Relaxed structures from a DFT study of these cases:
- an O vacancy with added 2 Cl near the interface of amorphous SiO2 on amorphous InGaZnO4
- an O vacancy near the interface of amorphous SiO2 on amorphous InGaZnO4

They can include metastable forms and reference structures, such as a clean host or a free molecule. Learned potentials proposed many of the starting structures, and made any amorphous part.

A periodic cell (Cl2Ga20In20O149Si35Zn20), relaxed in r2SCAN:
246
Lattice="11 0 0 0 11 0 0 0 26.3236" pbc="T T T"
Si 9.336 10.08 0.121
O 4.731 10.271 0.144
O 7.644 9.966 0.19
O 6.736 1.895 0.375
O 9.778 0.553 0.458
O 1.576 7.462 0.517
Zn 8.855 2.149 0.624
O 4.661 3.756 0.562
Zn 0.491 5.775 0.584
Ga 6.295 0.162 0.708
O 2.183 2.496 0.716
O 2.059 10.406 0.788
In 5.446 5.782 0.958
O 9.589 6.013 1.006
O 6.69 7.447 1.181
O 10.03 9.035 1.177
In 8.688 7.56 1.927
Ga 0.94 8.731 1.885
Zn 3.018 3.887 1.964
In 1.892 1.003 2.171
O 9.058 3.279 2.171
O 1.103 4.746 2.197
O 6.081 10.839 2.474
Zn 4.63 9.414 2.619
O 4.311 5.418 2.687
Ga 10.715 3.634 2.849
O 2.713 8.474 2.811
O 6.023 2.899 3.142
O 10.969 7.483 3.082
O 0.74 10.252 3.133
O 0.444 2.019 3.267
O 3.523 10.952 3.257
Zn 7.871 2.512 3.45
O 3.155 2.556 3.423
Zn 3.688 7.03 3.727
O 8.21 8.612 3.654
Ga 5.58 4.551 3.797
O 7.039 5.685 3.839
Zn 7.411 10.329 3.843
In 5.032 1.252 3.946
Zn 0.83 5.93 3.917
Ga 2.275 9.873 4.127
O 8.575 0.86 4.202
O 5.159 8.273 4.177
O 10.409 4.544 4.489
In 10.669 0.622 4.625
Zn 6.855 7.471 4.802
In 10.004 8.236 4.787
O 2.45 6.19 4.954
Ga 2.588 2.249 5.164
O 6.152 10.952 5.228
O 1.805 0.585 5.334
In 8.457 4.998 5.264
O 4.821 4.688 5.474
O 7.3 3.238 5.562
O 2.719 9.041 5.676
O 8.606 7.015 5.793
O 10.696 9.861 5.781
O 4.319 1.995 5.872
Zn 5.025 9.405 5.894
O 0.233 7.016 6.091
O 10.154 1.862 6.247
O 1.89 3.623 6.215
In 7.949 1.279 6.309
Ga 3.185 5.002 6.288
Zn 10.864 3.673 6.394
Ga 1.952 7.556 6.482
Ga 5.642 3.516 6.706
O 6.186 7.987 6.825
O 9.37 4.848 7.215
In 1.982 10.51 7.208
O 8.182 10.452 7.302
O 3.212 6.478 7.415
Ga 10.023 6.644 7.482
O 4.274 10.198 7.548
Ga 4.5 1.027 7.636
O 6.154 1.848 7.577
Zn 10.033 9.826 7.631
O 6.439 4.874 7.836
Ga 7.495 8.821 7.832
O 2.717 1.317 8.025
O 3.969 3.907 7.96
Zn 5.204 6.79 8.017
O 1.592 8.626 8.115
Zn 10.352 1.636 8.302
O 8.52 2.271 8.276
O 9.195 8.113 8.269
Ga 2.304 3.054 8.411
O 0.407 3.348 8.498
Ga 8.02 4.057 8.519
O 0.313 10.99 8.471
O 0.405 6.159 8.728
Ga 6.88 1.497 9.326
In 2.24 7.055 9.421
O 4.323 7.743 9.512
O 6.832 9.099 9.54
Zn 5.178 4.407 9.626
O 5.04 0.823 9.652
Ga 10.819 4.691 9.665
In 4.778 9.715 9.718
O 8.968 5.012 9.826
O 6.862 3.267 9.996
Zn 0.989 9.75 10.014
O 2.451 2.953 10.218
O 8.012 0.675 10.484
O 3.397 5.689 10.539
O 6.185 6.081 10.491
O 2.869 10.207 10.694
In 8.378 9.626 10.848
Ga 7.939 6.073 10.923
O 10.366 10.264 10.925
In 3.218 1.234 11.017
O 1.399 8.081 11.142
O 0.495 5.035 11.326
Ga 4.688 6.813 11.33
O 9.912 2.547 11.532
Zn 2.423 4.35 11.531
O 8.972 7.413 11.565
In 7.86 2.454 11.812
Cl 4.693 3.414 11.818
Ga 10.579 0.847 11.853
O 1.333 1.327 12.109
O 4.72 8.548 12.118
O 6.301 1.259 12.421
In 0.152 6.926 12.377
O 7.45 9.491 12.735
Zn 10.961 3.792 12.795
In 2.703 9.075 12.754
Cl 7.611 4.794 12.854
O 3.746 0.657 13.074
O 4.395 5.979 13.21
O 9.866 10.992 13.434
O 2.213 4.455 13.464
Zn 8.449 7.958 13.468
Si 5.246 1.089 13.634
O 2.025 7.135 13.596
Zn 7.804 0.194 13.706
O 10.298 5.489 13.695
O 10.324 8.357 13.722
Ga 5.71 9.062 13.678
O 8.318 2.054 14.035
Si 2.911 5.833 13.963
O 1.296 10.155 13.962
In 1.831 1.324 14.102
Si 10.716 9.838 14.221
O 10.982 2.516 14.252
In 5.302 4.281 14.253
O 6.731 7.651 14.411
O 5.94 10.801 14.374
O 5.092 2.336 14.626
O 4.003 9.081 14.673
Si 9.544 2.463 15.019
Si 9.825 5.415 15.24
O 3.43 5.583 15.524
O 9.228 3.957 15.58
O 6.366 5.232 15.63
O 8.685 6.545 15.555
Si 7.049 6.657 15.686
O 10.244 9.94 15.774
O 2.283 1.852 15.951
O 0.119 5.679 16.164
O 9.686 1.463 16.288
Si 3.954 9.492 16.255
O 7.832 10.668 16.642
O 5.261 10.29 16.748
O 2.671 10.374 16.694
Si 9.427 10.939 16.749
O 4.358 3.638 16.97
O 6.595 7.396 17.049
Si 3.592 5.055 17.07
Si 2.47 0.913 17.225
O 4.016 8.155 17.154
Si 6.465 0.079 17.419
O 6.222 1.684 17.386
O 2.112 4.924 17.714
Si 0.593 5.492 17.679
Si 4.919 2.475 17.947
Si 5.224 7.397 17.922
O 3.734 1.39 18.134
O 4.551 5.929 18.055
O 1.197 0.994 18.207
O 0.559 6.975 18.335
O 9.919 10.706 18.265
O 10.598 4.512 18.505
O 6.544 10.605 18.973
Si 10.896 0.702 19.087
O 5.707 8.075 19.325
O 10.031 2.046 19.35
O 5.34 3.142 19.367
O 2.59 8.054 19.68
Si 10.349 3.558 19.787
Si 1.125 7.367 19.78
Si 5.858 9.567 19.991
O 3.143 4.083 20.445
O 4.323 9.928 20.393
O 0.345 0.046 20.485
O 0.145 8.413 20.528
O 1.266 6.017 20.648
O 0.685 3.479 20.686
Si 4.723 3.874 20.653
O 9.139 4.133 20.723
O 5.332 5.361 20.895
Si 3.322 8.786 20.933
Si 1.772 4.567 21.12
O 6.679 9.634 21.373
Si 0.612 9.73 21.364
O 4.061 7.623 21.805
O 2.169 9.537 21.782
O 4.978 2.985 21.98
Si 5.044 6.38 22.118
Si 8.836 3.95 22.301
O 7.55 3.013 22.534
O 6.491 6.952 22.508
O 1.931 4.673 22.717
O 10.802 9.86 22.732
Si 6.717 10.331 22.847
O 6.061 0.811 22.855
O 8.923 8.026 22.87
Si 6.109 2.411 22.976
O 10.172 3.394 23.016
O 8.556 5.387 23.064
O 8.297 10.579 23.16
O 4.401 5.504 23.348
Si 7.886 6.866 23.269
Si 9.43 9.472 23.439
Si 2.947 5.014 23.911
O 6.028 9.395 23.946
O 5.767 2.875 24.496
Si 10.593 3.402 24.587
O 2.401 6.302 24.744
O 0.758 2.308 24.815
O 3 3.645 24.785
O 7.638 6.925 24.879
O 9.723 9.419 25.016
O 3.014 0.882 25.132
O 2.866 9.046 25.082
O 10.939 4.89 25.184
O 9.158 3.14 25.338
Si 2.267 2.329 25.426
In 8.742 5.237 25.658
Si 2.787 7.539 25.722
In 6.221 8.418 25.69
Si 3.152 10.436 25.91
Si 5.954 3.21 26.067
O 4.338 7.253 26.215
O 6.892 4.543 26.286

A periodic cell (Cl2Ga20In20O149Si35Zn20), relaxed in r2SCAN:
246
Lattice="11 0 0 0 11 0 0 0 26.3236" pbc="T T T"
O 6.883 4.551 0
O 4.777 10.295 0.002
Si 9.322 10.033 0.14
O 7.631 9.958 0.176
O 9.802 0.503 0.431
O 6.752 1.887 0.359
O 1.51 7.481 0.53
Zn 8.884 2.107 0.578
O 4.642 3.747 0.553
Zn 0.452 5.75 0.638
Ga 6.291 0.164 0.684
O 2.154 2.522 0.741
O 2.161 10.474 0.807
In 5.377 5.794 0.903
O 9.544 5.987 1.01
O 6.639 7.445 1.162
O 9.964 8.997 1.24
Zn 2.98 3.884 2.001
In 8.618 7.495 1.955
Ga 0.857 8.649 1.972
In 1.889 0.996 2.198
O 9.091 3.163 2.16
O 1.056 4.724 2.264
O 6.035 10.773 2.433
Zn 4.577 9.369 2.636
O 4.287 5.396 2.659
O 2.638 8.424 2.846
Ga 10.683 3.583 2.922
O 6 2.843 2.994
O 10.908 7.421 3.146
O 0.737 10.248 3.116
O 3.504 10.907 3.329
O 0.517 2.022 3.423
Zn 7.882 2.403 3.418
O 3.177 2.526 3.457
Ga 5.573 4.477 3.712
Zn 3.64 6.975 3.725
O 8.135 8.474 3.721
Zn 7.396 10.236 3.771
In 5.041 1.235 3.899
O 7.023 5.583 3.967
Zn 0.748 5.865 4.027
O 8.639 0.679 4.12
O 5.116 8.211 4.141
Ga 2.232 9.825 4.163
O 10.297 4.474 4.552
In 10.668 0.529 4.661
Zn 6.792 7.37 4.846
In 9.904 8.115 4.863
O 2.451 6.101 4.987
Ga 2.569 2.186 5.174
O 6.156 10.925 5.161
O 7.306 2.846 5.292
O 1.797 0.528 5.421
O 4.784 4.471 5.381
In 8.25 4.806 5.557
O 2.748 8.97 5.688
O 10.811 9.714 5.739
Zn 4.989 9.47 5.808
O 4.293 1.846 5.931
O 8.592 6.867 5.948
O 0.227 6.898 6.089
In 7.929 1.076 6.265
O 10.103 1.765 6.33
O 1.884 3.535 6.313
Zn 10.852 3.574 6.292
Ga 3.248 4.938 6.294
Ga 5.638 3.224 6.549
Ga 1.915 7.5 6.481
O 6.175 8.138 6.714
O 8.316 10.269 7.133
O 6.896 4.362 7.24
In 2.029 10.431 7.265
O 9.558 4.688 7.366
O 3.195 6.443 7.438
Ga 10.029 6.548 7.501
O 6.186 1.617 7.612
Zn 10.141 9.694 7.593
O 4.232 10.101 7.611
Ga 4.492 0.91 7.745
Ga 7.548 8.746 7.846
O 4.02 3.87 7.853
Zn 4.882 7.326 7.87
O 1.571 8.534 8.107
O 2.725 1.258 8.225
O 9.274 8.062 8.313
Zn 10.368 1.566 8.355
Ga 2.356 3.04 8.385
O 0.343 10.907 8.474
O 8.515 2.1 8.573
Ga 8.048 3.926 8.612
O 0.538 3.16 8.814
O 0.471 6.077 8.76
Cl 6.828 6.384 8.872
Ga 6.812 1.48 9.424
In 2.244 7.024 9.484
O 6.871 9.404 9.471
O 4.24 7.812 9.629
Zn 4.801 4.109 9.721
Ga 10.819 4.637 9.686
O 4.96 0.82 9.76
O 6.599 3.349 9.95
O 8.982 4.883 9.988
In 4.781 9.739 9.957
Zn 0.868 9.741 10.065
O 3.066 3.142 10.216
O 3.673 5.615 10.622
O 2.733 10.228 10.757
O 7.525 0.715 10.949
In 3.002 1.23 10.923
Ga 8.022 6.279 10.854
In 8.326 9.685 10.945
O 10.248 10.47 10.874
O 1.367 8.084 11.129
O 0.586 5.019 11.345
O 9.676 2.574 11.535
Ga 4.804 6.857 11.484
O 9.191 7.513 11.537
Zn 2.446 4.382 11.572
O 6.567 6.999 11.633
Ga 10.508 0.97 11.919
In 7.649 2.575 11.907
O 1.2 1.702 12.013
O 4.611 8.704 12.109
In 0.144 6.972 12.4
O 5.667 2.647 12.578
Zn 10.643 3.871 12.649
In 2.625 9.082 12.788
Cl 7.751 4.849 12.886
O 7.525 9.527 12.874
O 3.54 1.1 12.995
O 4.442 5.798 13.239
O 9.85 0.081 13.472
O 2.377 4.238 13.519
O 2.097 6.977 13.485
Zn 8.421 7.897 13.476
Si 4.997 1.519 13.595
Ga 5.711 9.217 13.581
O 5.876 0.168 13.711
O 10.349 5.538 13.723
O 10.334 8.427 13.761
O 1.288 10.255 13.83
Zn 7.859 0.198 13.885
In 1.865 2.021 14.038
Si 2.974 5.713 14.001
O 8.161 2.099 14.136
O 10.819 2.679 14.175
In 5.546 4.206 14.207
Si 10.756 9.919 14.21
O 6.623 7.842 14.522
O 4.029 9.252 14.586
O 4.778 2.424 14.903
Si 9.446 2.572 15.041
Si 9.788 5.499 15.241
O 8.634 6.652 15.423
O 9.127 4.067 15.594
O 6.31 5.344 15.64
O 3.31 5.683 15.59
Si 6.995 6.77 15.69
O 10.326 10.062 15.78
O 2.006 2.015 16.023
Si 4.03 9.715 16.15
O 0.042 5.763 16.208
O 9.715 1.592 16.298
O 5.351 10.628 16.33
O 7.866 10.822 16.5
O 2.716 10.532 16.588
Si 9.474 0.053 16.723
O 4.362 3.8 17.095
Si 3.534 5.17 17.12
O 6.669 7.406 17.14
Si 2.42 1.023 17.196
O 4.229 8.479 17.157
Si 6.48 0.231 17.285
O 6.272 1.834 17.403
Si 0.545 5.569 17.715
O 2.053 4.979 17.758
Si 5.266 7.526 17.946
O 3.743 1.473 18.041
Si 4.925 2.57 17.963
O 4.426 6.152 18.052
O 1.236 0.942 18.294
O 9.875 10.793 18.257
O 0.548 7.059 18.354
O 10.531 4.605 18.533
O 6.449 10.589 18.771
Si 10.88 0.741 19.118
O 10.043 2.11 19.333
O 5.347 3.134 19.427
O 5.734 8.12 19.388
O 2.601 8.169 19.658
Si 10.311 3.622 19.796
Si 1.161 7.434 19.786
Si 5.875 9.648 19.951
O 4.356 10.014 20.4
O 0.231 0.076 20.54
O 3.111 4.008 20.456
O 1.37 6.07 20.615
O 0.171 8.438 20.573
O 0.64 3.563 20.698
Si 4.694 3.871 20.691
O 9.091 4.162 20.735
O 5.232 5.39 20.889
Si 3.335 8.88 20.925
Si 1.776 4.6 21.117
O 6.763 9.804 21.282
Si 0.605 9.771 21.401
O 4.049 7.7 21.798
O 2.183 9.648 21.761
O 4.973 3.011 22.027
Si 5.007 6.432 22.105
Si 8.822 3.972 22.318
O 6.487 6.958 22.436
O 7.55 3.021 22.552
O 1.926 4.722 22.713
O 10.833 9.835 22.796
Si 6.763 10.364 22.822
O 6.079 0.83 22.908
O 8.906 8.031 22.865
Si 6.111 2.43 23.01
O 10.173 3.432 23.016
O 8.532 5.402 23.087
O 8.337 10.593 23.184
Si 7.849 6.886 23.258
O 4.373 5.584 23.363
Si 9.44 9.454 23.47
O 6.079 9.344 23.846
Si 2.918 5.08 23.921
O 5.766 2.911 24.516
Si 10.585 3.429 24.59
O 2.349 6.369 24.733
O 0.754 2.341 24.824
O 2.965 3.721 24.813
O 7.569 6.931 24.862
O 9.71 9.339 25.049
O 3.022 0.951 25.114
O 2.81 9.098 25.078
O 10.921 4.912 25.202
O 9.144 3.15 25.322
Si 2.26 2.381 25.444
In 8.71 5.251 25.638
Si 2.719 7.595 25.73
In 6.178 8.452 25.664
Si 3.17 10.495 25.876
Si 5.957 3.213 26.093
O 4.273 7.305 26.223

A periodic cell (Cl2Ga20In20O149Si35Zn20, charge +1, net moment 1 μB), relaxed in r2SCAN:
246
Lattice="11 0 0 0 11 0 0 0 26.3236" pbc="T T T"
Si 9.327 10.084 0.129
O 4.736 10.281 0.117
O 7.634 9.971 0.195
O 6.723 1.89 0.393
O 9.775 0.553 0.477
O 1.561 7.469 0.526
Zn 8.841 2.146 0.608
O 4.645 3.748 0.577
Zn 0.469 5.781 0.588
Ga 6.283 0.158 0.733
O 2.159 2.492 0.732
O 2.075 10.409 0.811
In 5.42 5.792 0.944
O 9.566 6.01 1.017
O 6.66 7.461 1.178
O 10.012 9.034 1.186
In 8.656 7.563 1.917
Ga 0.933 8.73 1.893
Zn 3.013 3.875 1.969
In 1.895 0.997 2.195
O 9.062 3.241 2.179
O 1.089 4.731 2.192
O 6.07 10.801 2.499
O 4.314 5.407 2.685
Zn 4.624 9.387 2.671
O 2.722 8.461 2.829
Ga 10.712 3.614 2.853
O 10.975 7.478 3.082
O 0.741 10.249 3.146
O 6.025 2.852 3.164
O 0.471 2.023 3.337
O 3.517 10.936 3.311
O 3.165 2.544 3.44
Zn 7.876 2.471 3.45
Zn 3.686 7.002 3.738
O 8.18 8.553 3.684
Ga 5.572 4.517 3.784
O 7.034 5.641 3.888
Zn 0.829 5.914 3.888
Zn 7.412 10.288 3.862
In 5.042 1.214 3.989
Ga 2.262 9.844 4.147
O 8.569 0.826 4.222
O 5.154 8.238 4.234
O 10.392 4.532 4.489
In 10.655 0.605 4.653
In 9.986 8.184 4.785
O 2.438 6.148 4.936
Zn 6.845 7.411 4.855
Ga 2.57 2.221 5.161
In 8.436 4.939 5.319
O 6.176 10.91 5.28
O 1.774 0.569 5.393
O 4.794 4.611 5.451
O 7.297 3.171 5.592
O 2.684 9.017 5.702
O 8.617 6.953 5.846
O 10.615 9.836 5.768
O 4.283 1.914 5.909
Zn 5.034 9.326 5.945
O 0.221 6.998 6.093
In 7.918 1.229 6.334
O 10.108 1.863 6.289
O 1.878 3.568 6.269
Zn 10.877 3.652 6.319
Ga 3.176 4.984 6.279
Ga 1.93 7.522 6.489
Ga 5.644 3.498 6.712
O 6.215 7.933 6.901
In 2.013 10.487 7.241
O 9.431 4.763 7.254
O 3.109 6.42 7.425
O 8.191 10.484 7.438
Ga 10.01 6.609 7.472
Ga 4.526 0.973 7.64
O 6.153 1.839 7.625
Zn 10.056 9.801 7.633
O 4.274 10.153 7.565
O 6.527 4.874 7.75
Ga 7.522 8.815 7.847
O 3.994 3.89 7.886
O 2.767 1.256 8.202
O 1.575 8.612 8.159
Zn 10.367 1.64 8.296
Zn 5.548 6.635 8.275
O 9.213 8.093 8.286
O 8.504 2.22 8.44
Ga 2.379 3.026 8.426
O 0.327 10.989 8.445
Ga 7.982 4.013 8.558
O 0.537 3.238 8.711
O 0.384 6.134 8.739
Ga 6.867 1.463 9.403
In 2.284 6.963 9.371
O 4.334 7.681 9.484
O 6.864 9.077 9.563
O 5.071 0.728 9.688
Zn 4.875 4.147 9.741
Ga 10.81 4.664 9.653
In 4.798 9.64 9.739
O 8.963 4.928 9.858
Zn 0.975 9.637 9.949
O 6.678 3.263 10.033
O 3.062 3.051 10.222
O 6.265 6.177 10.377
O 3.512 5.581 10.504
O 2.829 10.143 10.69
O 7.833 0.67 10.773
In 8.421 9.584 10.834
O 10.374 10.286 10.845
In 3.188 1.141 10.918
Ga 7.99 6.091 10.901
O 1.469 7.99 11.114
O 0.56 4.988 11.302
Ga 4.743 6.82 11.28
O 9.843 2.566 11.477
O 9.072 7.404 11.528
Zn 2.438 4.337 11.556
Ga 10.561 0.883 11.745
In 7.807 2.567 11.847
O 1.306 1.486 11.97
O 4.784 8.642 11.984
O 5.917 1.707 12.351
Cl 4.848 3.724 12.384
In 0.206 6.913 12.362
Zn 10.874 3.796 12.707
In 2.735 9.061 12.711
O 7.563 9.412 12.735
Cl 7.679 4.896 12.83
O 3.63 0.678 13.039
O 4.385 6.24 13.109
O 9.914 0.025 13.366
O 2.289 4.552 13.465
Zn 8.518 7.863 13.463
Si 5.096 1.087 13.638
Ga 5.767 9.009 13.552
Zn 7.926 0.112 13.69
O 10.36 5.494 13.674
O 2.009 7.215 13.68
O 10.375 8.376 13.679
Si 2.988 5.945 13.908
O 1.315 10.206 13.879
In 1.752 1.362 14.02
O 8.242 2.026 14.002
O 6.007 10.818 14.026
O 10.921 2.535 14.162
Si 10.748 9.857 14.163
O 6.732 7.63 14.379
O 4.071 9.121 14.584
In 5.17 4.028 14.842
O 4.955 2.057 14.887
Si 9.501 2.477 14.959
Si 9.845 5.419 15.2
O 9.191 3.975 15.501
O 3.558 5.597 15.489
O 8.726 6.588 15.479
O 6.507 5.198 15.645
Si 7.088 6.667 15.652
O 10.249 9.981 15.708
O 2.176 1.914 15.889
O 9.691 1.498 16.231
O 0.106 5.66 16.165
Si 4.014 9.581 16.152
O 5.306 10.471 16.509
O 2.709 10.439 16.57
O 7.84 10.738 16.57
Si 9.442 10.973 16.7
O 4.396 3.73 16.975
O 6.643 7.404 17.02
Si 2.445 0.955 17.137
Si 3.581 5.159 17.092
O 4.131 8.299 17.124
Si 6.472 0.155 17.349
O 6.252 1.77 17.41
O 2.109 4.979 17.686
Si 0.564 5.509 17.685
Si 5.283 7.473 17.902
O 3.714 1.451 18.041
Si 4.919 2.508 17.968
O 4.543 6.033 18.043
O 1.205 0.964 18.162
O 9.915 10.722 18.213
O 0.532 6.991 18.331
O 10.601 4.51 18.509
O 6.475 10.613 18.874
Si 10.902 0.701 19.054
O 10.042 2.048 19.31
O 5.766 8.098 19.317
O 5.296 3.172 19.383
O 2.572 8.049 19.668
Si 10.339 3.551 19.79
Si 1.101 7.374 19.784
Si 5.854 9.602 19.965
O 4.309 9.928 20.347
O 3.114 4.098 20.446
O 0.335 0.044 20.452
O 0.127 8.42 20.53
O 1.232 6.014 20.636
O 0.669 3.473 20.696
Si 4.689 3.895 20.686
O 9.119 4.116 20.713
O 5.304 5.378 20.9
Si 3.308 8.796 20.914
Si 1.743 4.573 21.134
O 6.685 9.717 21.331
Si 0.598 9.743 21.357
O 4.052 7.646 21.792
O 2.16 9.556 21.758
O 4.949 2.998 22
Si 5.028 6.402 22.126
Si 8.817 3.964 22.298
O 7.522 3.039 22.534
O 6.479 6.971 22.497
O 1.912 4.686 22.725
O 10.792 9.882 22.723
Si 6.717 10.358 22.837
O 6.045 0.831 22.867
O 8.907 8.051 22.872
Si 6.091 2.429 22.994
O 10.153 3.407 23.014
O 8.547 5.41 23.039
O 8.294 10.607 23.154
Si 7.874 6.885 23.265
O 4.376 5.527 23.351
Si 9.422 9.495 23.44
Si 2.925 5.03 23.923
O 6.037 9.388 23.91
O 5.754 2.888 24.513
Si 10.572 3.415 24.587
O 2.373 6.32 24.744
O 0.739 2.324 24.822
O 2.977 3.663 24.802
O 7.617 6.928 24.875
O 9.716 9.438 25.017
O 2.994 0.895 25.14
O 2.846 9.062 25.085
O 10.912 4.903 25.185
O 9.133 3.149 25.331
Si 2.246 2.34 25.439
In 8.72 5.246 25.662
Si 2.766 7.554 25.723
In 6.199 8.439 25.68
Si 3.147 10.449 25.914
Si 5.942 3.208 26.088
O 4.32 7.263 26.203
O 6.877 4.543 26.309

A periodic cell (Cl2Ga20In20O149Si35Zn20, charge +3, net moment 1 μB), relaxed in r2SCAN:
246
Lattice="11 0 0 0 11 0 0 0 26.3236" pbc="T T T"
Si 9.307 10.072 0.139
O 7.62 9.97 0.185
O 4.712 10.255 0.152
O 6.734 1.895 0.39
O 9.756 0.536 0.549
O 1.53 7.46 0.523
Zn 8.836 2.145 0.616
O 4.658 3.748 0.596
Zn 0.452 5.766 0.602
Ga 6.275 0.164 0.697
O 2.167 2.492 0.753
O 2.049 10.398 0.809
In 5.4 5.802 0.904
O 9.535 5.978 1.015
O 6.62 7.484 1.181
O 9.98 9.02 1.209
In 8.612 7.537 1.902
Ga 0.91 8.709 1.892
Zn 3.022 3.871 1.968
In 1.874 0.979 2.186
O 9.091 3.173 2.221
O 1.079 4.717 2.222
O 6.066 10.819 2.473
Zn 4.596 9.388 2.557
O 4.309 5.425 2.679
O 2.706 8.448 2.807
Ga 10.732 3.583 2.897
O 6.06 2.873 3.144
O 10.974 7.46 3.106
O 0.741 10.245 3.151
O 3.507 10.927 3.306
O 0.537 2.026 3.435
Zn 7.893 2.444 3.511
O 3.211 2.559 3.473
Ga 5.572 4.533 3.746
Zn 3.674 7.014 3.729
O 8.173 8.532 3.694
Zn 7.439 10.293 3.777
In 5.033 1.239 3.907
O 7.041 5.633 3.928
Zn 0.821 5.894 3.905
Ga 2.267 9.807 4.135
O 8.632 0.775 4.21
O 5.145 8.279 4.173
O 10.362 4.493 4.527
In 10.695 0.539 4.688
Zn 6.829 7.424 4.82
In 9.954 8.129 4.807
O 2.449 6.122 4.963
Ga 2.577 2.193 5.167
O 6.227 10.99 5.203
O 1.806 0.542 5.44
O 4.825 4.563 5.44
In 8.385 4.894 5.394
O 7.323 3.034 5.557
O 2.687 8.958 5.681
Zn 5.068 9.502 5.791
O 10.72 9.74 5.782
O 4.301 1.866 5.944
O 8.588 6.907 5.906
O 0.186 6.892 6.093
In 7.944 1.126 6.34
O 10.13 1.793 6.345
O 1.906 3.541 6.332
Zn 10.884 3.59 6.281
Ga 3.23 4.971 6.277
Ga 1.865 7.495 6.47
Ga 5.584 3.277 6.602
O 6.216 8.127 6.775
O 9.491 4.669 7.307
In 2.045 10.419 7.253
O 8.304 10.363 7.326
O 6.809 4.624 7.444
O 3.146 6.453 7.428
Ga 10.001 6.54 7.505
O 4.259 10.104 7.532
Zn 10.129 9.658 7.643
Ga 4.52 0.902 7.747
O 6.178 1.723 7.664
Zn 4.769 7.474 7.805
O 4.045 3.866 7.86
Ga 7.534 8.799 7.9
O 1.525 8.538 8.111
O 2.752 1.236 8.283
Zn 10.42 1.545 8.331
Ga 2.378 3.035 8.364
O 9.194 8.001 8.351
O 0.366 10.893 8.483
O 8.543 2.057 8.564
Ga 8.166 3.854 8.618
O 0.443 6.064 8.74
O 0.551 3.16 8.803
Cl 6.381 5.804 8.776
Ga 6.828 1.453 9.482
In 2.212 7.01 9.474
O 4.179 7.839 9.584
O 6.869 9.293 9.57
Ga 10.871 4.628 9.706
O 4.995 0.759 9.758
Zn 4.803 4.05 9.778
O 9.012 4.945 9.905
O 6.651 3.286 10.016
In 4.819 9.7 10.046
Zn 0.863 9.708 10.054
O 3.071 3.129 10.217
O 3.584 5.618 10.602
O 6.418 6.695 10.683
In 2.954 1.194 10.836
O 2.752 10.174 10.794
O 10.229 10.455 10.833
O 7.557 0.707 11.011
Ga 8.132 6.163 10.985
In 8.328 9.664 11.02
O 1.339 8.079 11.126
O 0.588 5.011 11.361
O 9.634 2.636 11.548
Ga 4.752 6.797 11.464
Zn 2.458 4.344 11.602
O 9.124 7.515 11.652
Ga 10.425 0.99 11.837
O 1.153 1.649 11.946
In 7.604 2.592 12.001
O 4.726 8.62 12.092
In 0.177 6.966 12.427
O 5.625 2.679 12.709
Zn 10.72 3.841 12.692
Cl 7.613 4.983 12.845
In 2.665 9.114 12.778
O 3.53 0.992 12.9
O 7.564 9.471 12.968
O 4.511 5.869 13.194
O 9.843 0.081 13.426
O 2.446 4.331 13.513
O 2.139 7.074 13.495
Si 4.94 1.443 13.579
Ga 5.729 9.191 13.628
O 5.888 0.138 13.663
O 10.341 5.534 13.703
Zn 8.534 7.93 13.662
O 10.447 8.458 13.774
O 1.312 10.368 13.856
Zn 7.856 0.19 13.97
In 1.754 1.616 14.004
Si 3.027 5.799 13.957
O 8.166 2.106 14.136
O 10.843 2.628 14.182
Si 10.769 9.972 14.211
In 5.255 4.106 14.434
O 6.554 7.714 14.453
O 4.018 9.273 14.557
O 4.604 2.227 14.943
Si 9.455 2.576 15.045
Si 9.798 5.507 15.231
O 8.628 6.668 15.372
O 3.453 5.694 15.537
O 9.144 4.077 15.563
O 6.417 5.207 15.581
Si 6.967 6.687 15.648
O 10.325 10.106 15.767
O 2.023 1.98 15.963
Si 4.028 9.696 16.148
O 0.029 5.804 16.202
O 9.706 1.61 16.309
O 5.365 10.584 16.313
O 7.859 10.836 16.454
O 2.723 10.528 16.585
Si 9.462 0.072 16.735
O 4.392 3.803 17.01
Si 3.544 5.176 17.099
O 6.634 7.337 17.081
O 4.214 8.435 17.116
Si 2.416 1.015 17.194
Si 6.475 0.224 17.276
O 6.249 1.826 17.368
O 2.051 4.967 17.666
Si 0.544 5.576 17.708
Si 4.925 2.586 17.946
Si 5.26 7.505 17.933
O 3.717 1.513 18.026
O 4.423 6.129 18.06
O 1.187 0.972 18.227
O 9.848 10.802 18.262
O 0.576 7.051 18.36
O 10.547 4.597 18.521
O 6.46 10.594 18.76
Si 10.86 0.758 19.115
O 10.022 2.121 19.333
O 5.758 8.123 19.344
O 5.335 3.18 19.39
O 2.614 8.134 19.678
Si 10.312 3.631 19.801
Si 1.16 7.428 19.807
Si 5.878 9.644 19.938
O 3.114 4.062 20.42
O 4.352 10.002 20.362
O 0.281 0.093 20.508
O 0.175 8.457 20.564
O 0.648 3.546 20.692
Si 4.693 3.909 20.673
O 9.104 4.187 20.748
O 1.326 6.066 20.651
O 5.255 5.415 20.89
Si 3.344 8.874 20.931
Si 1.771 4.595 21.119
O 6.744 9.787 21.284
Si 0.621 9.787 21.388
O 4.075 7.716 21.817
O 2.194 9.649 21.763
O 4.958 3.038 22.006
Si 5.022 6.44 22.119
Si 8.82 3.99 22.326
O 6.498 6.97 22.476
O 7.528 3.07 22.569
O 1.942 4.668 22.718
O 10.826 9.89 22.767
Si 6.74 10.387 22.81
O 6.062 0.855 22.86
O 8.922 8.063 22.89
Si 6.09 2.451 22.991
O 10.154 3.41 23.032
O 8.561 5.421 23.125
O 8.313 10.622 23.168
Si 7.873 6.911 23.271
O 4.383 5.574 23.366
Si 9.44 9.509 23.45
Si 2.938 5.038 23.916
O 6.043 9.411 23.876
O 5.741 2.89 24.519
Si 10.59 3.403 24.593
O 2.347 6.312 24.745
O 0.757 2.32 24.842
O 2.987 3.682 24.825
O 7.596 6.964 24.884
O 9.727 9.455 25.035
O 2.82 9.062 25.082
O 3.01 0.901 25.165
O 10.908 4.899 25.198
Si 2.266 2.35 25.45
O 9.162 3.137 25.366
In 8.711 5.258 25.607
In 6.17 8.448 25.643
Si 2.735 7.551 25.712
Si 3.126 10.442 25.912
Si 5.947 3.214 26.083
O 4.293 7.275 26.198
O 6.884 4.55 26.303
